PBEsol run on ZnS in Imm2, neutral S vacancy, under +0.75% of biaxial strain in the (110) plane, 32-atom cell, Zn-rich finished: energy of formation = 2.2 eV